First-principles data

With r2SCAN+rVV10, we obtain for LiLuMg18Se16S4 (P3m1) a net spin moment of 0.00 μB/atom.
With r2SCAN+U, we obtain for the vanadium tungsten oxide V2W3O14 (P21/c) an incompressibility of 54 GPa.
Calculations on Cs2AgIn2GaTe6 (C2/c) (temperature: 300, mass of: Ga, mass: 114.8) with Boltzmann equation in r2SCAN, with Ga's mass set to 114.8 yield an average lattice thermal conductivity at 300 K (BTE, r2SCAN) with the atomic mass of one element changed of 0.35 W/mK, a maximum directional κL at 300 K from the r2SCAN phonon Boltzmann transport equation with one element's mass modified of 0.42 W/mK, a lattice thermal conductivity along the least conductive direction at 300 K (BTE, r2SCAN, one element's atomic mass modified) of 0.22 W/mK, a lattice thermal conductivity anisotropy κ_max/κ_min at 300 K with one element's mass changed (BTE, r2SCAN) of 1.87, a κ_lat (avg., isotopically pure, 300 K, r2SCAN-BTE, mass of one element modified) of 0.35 W/mK and a mean relative phonon linewidth at 300 K (BTE, r2SCAN, one element's mass changed) of 3.35 %.
Calculations on BaAgHSe (P4/nmm) with TASK yield a computed offset of the lowest direct gap above the band gap from the TASK meta-GGA of 0.00 eV.
Calculations on the barium lanthanum zinc telluride Ba2LaZnTe2 (P-3m1) (wavelength: 633, thickness: 10) with r2SCAN, from the optical spectrum yield a free-carrier plasma frequency ωp of 2.23 eV.
With r²SCAN, we obtain for Na2Zn12Al5 intermetallic (R-3m) a calculated density of 5.20 g/cm^3, a cohesive energy of 2.02 eV/atom and a DOS at EF of 0.229 per eV per atom.
With r²SCAN, we obtain for LiSrPbReO6 (R3) a ΔHf of -2.13 eV/atom.
With r2SCAN+rVV10, we obtain for Zn3AsI3 (Pmm2) a smallest principal value of the conduction-band effective mass tensor of 0.18 m₀, an electron effective mass in the heaviest direction of 0.24 m₀, an electron density-of-states effective mass of 0.19 m₀, a splitting between the lowest and next conduction bands at the conduction band minimum of 1.09 eV, a closest approach in energy of the next band to the lowest conduction band in the vicinity of the CBM of 1.02 eV and a splitting between the spin-up and spin-down conduction band minima of 0.00 eV.
With DD-RSH-CAM with spin-orbit coupling, we obtain for BiAsO3 (Cc) a computed Eg^dir − Eg (DD-RSH-CAM) of 0.03 eV.
Calculations on nitrogen trifluoride (P63) with r2SCAN+rVV10 yield a ΔHf of -0.56 eV/atom.
With r2SCAN+rVV10, we obtain for the (710) face of mercury tin selenide HgSnSe3 (C222) an E_surf of 0.46 J/m².
With r2SCAN+U, we obtain for the calcium copper oxide CaCu2O2 (I41/amd) a computed direct band gap of 2.26 eV.